formula; symmetry; case; functional; remark; isotropic hyperfine parameter a for ¹¹B [MHz]; dipolar hyperfine coupling T of ¹¹B (A∥ = a_iso + 2T) [MHz]
h-BN; P63/mmc; Mg on B's site, at the measured lattice, charge +1, spin 1, about C3v symmetry, nucleus: B with 3 N at 1.44 to 1.45 Å, 2.78 Å from the atom with the most spin, mean of 3 alike; HSE06; in a test radical the isotropic part was over 25% off the all-electron value; -1.09; 0.40